tetragonal Y2Pd3ZnSi4 (P-4m2) (-1% biaxial strain in the (001) plane) was studied in r2SCAN (remark: doubtful), where its strain energy Es equals 0.388 meV atom⁻¹.
Within HSE06, cubic Ta3Fe (Pm-3n) is found to have a V/N of 16.0 Å³ per atom.
Within r2SCAN, Ti3SbO2 (P-3m1) (at 9 GPa) is found to have a ΔV/V0 of -4.685 %.
Within mBEEF, Ba2PrRuO6 (P4/mmm) (P4/mmm order with 67% unlike pairs) is found to have a total magnetic moment per atom of 0.31 μB/atom.